DFT results

Calculations on Sr<sub>2</sub>Bi<sub>2</sub>ZnTi<sub>3</sub>O<sub>12</sub> (Cm) with r2SCANh yield a net magnetic moment of 0.00 μB/atom.